{"compound": "Ba₂MgSeO₆", "space_group": "Fm3̄m, cubic", "method": "r2SCAN+rVV10", "magnetization M [μ_B/atom]": 0.00}
{"compound": "Cs₂PdP₂", "space_group": "Cmcm, orthorhombic", "method": "r2SCAN+rVV10", "magnetization M [μ_B/atom]": 0.00}
{"compound": "LaPtGa", "space_group": "Pnma, orthorhombic", "method": "BEEF-vdW", "magnetization M [μ_B/atom]": 0.00}
{"compound": "Ta₅Ga₃", "space_group": "I4/mcm, tetragonal", "method": "r2SCAN", "magnetization M [μ_B/atom]": 0.00}
{"compound": "LaTa₆Ru₃", "space_group": "P4/mmm, tetragonal", "method": "r2SCAN", "remark": "the magnetic order is undecided", "magnetization M [μ_B/atom]": 0.07}
{"compound": "IrB", "space_group": "Cmcm", "method": "r2SCAN", "magnetization M [μ_B/atom]": 0.00}
{"compound": "TlInO₂Br₂", "space_group": "P2/c, monoclinic", "method": "r2SCAN+rVV10", "magnetization M [μ_B/atom]": 0.00}
{"compound": "LiPaO3", "space_group": "I41/amd", "method": "r2SCAN+rVV10", "magnetization M [μ_B/atom]": 0.00}
{"compound": "Rb3BaH5", "space_group": "P63/mmc", "method": "LDA", "magnetization M [μ_B/atom]": 0.00}
{"compound": "Sr₄CdRe₂O₁₂", "space_group": "P1̄, triclinic", "method": "r2SCAN", "magnetization M [μ_B/atom]": 0.00}
{"compound": "CaAlSi", "space_group": "P63/mmc", "method": "r2SCAN", "magnetization M [μ_B/atom]": 0.00}
{"compound": "BaLaYMgPo5", "space_group": "Cmc21", "method": "r2SCAN+rVV10", "magnetization M [μ_B/atom]": 0.00}
{"compound": "layered lithium cobalt oxide", "method": "r2SCAN", "magnetization M [μ_B/atom]": 0.00}
{"compound": "Ti₂CBr₂", "space_group": "R3̄m, rhombohedral", "method": "r2SCAN+rVV10", "magnetization M [μ_B/atom]": 0.00}
{"compound": "Si₃O₅(O₂)", "space_group": "P1, triclinic", "method": "r2SCAN", "magnetization M [μ_B/atom]": 0.00}
{"compound": "KI (potassium iodide)", "space_group": "Pm3̄m, cubic", "method": "r2SCAN+rVV10", "magnetization M [μ_B/atom]": 0.00}
{"compound": "TbAlCH", "space_group": "R3̄m, rhombohedral", "method": "r2SCAN", "remark": "4f moments left out", "magnetization M [μ_B/atom]": 0.00}
{"compound": "Ba₂SbBr", "space_group": "R3̄m, rhombohedral", "method": "r2SCAN+rVV10", "magnetization M [μ_B/atom]": 0.00}
{"compound": "LaThI₆", "space_group": "R3, rhombohedral", "method": "vdW-DF3-opt2", "magnetization M [μ_B/atom]": 0.12}
{"compound": "TlSbF6", "space_group": "R-3", "method": "r2SCAN+rVV10", "magnetization M [μ_B/atom]": 0.00}
{"compound": "Ti₂W₄Al₂C₅", "space_group": "P6̄m2, hexagonal", "method": "PBEsol", "magnetization M [μ_B/atom]": 0.00}
{"compound": "Y₂Co", "space_group": "I4/mcm, tetragonal", "method": "r2SCAN", "magnetization M [μ_B/atom]": 0.00}
{"compound": "DyCuS₂", "space_group": "Pnma, orthorhombic", "method": "r2SCAN", "remark": "4f moments left out", "magnetization M [μ_B/atom]": 0.00}
{"compound": "RhIrO₃", "space_group": "P2₁/c, monoclinic", "method": "r2SCAN", "magnetization M [μ_B/atom]": 0.00}